First-principles data

According to HSE06, the aluminum–hydrogen complex (Al$_\text{Hf}$–H$_\text{i}$) in monoclinic hafnium(IV) oxide has a net magnetic moment of the defect with charge +1 of 1 Bohr magnetons, a net magnetic moment of the defect with charge 0 of 0 Bohr magnetons and a net magnetic moment of the defect with charge -2 of 0 Bohr magnetons.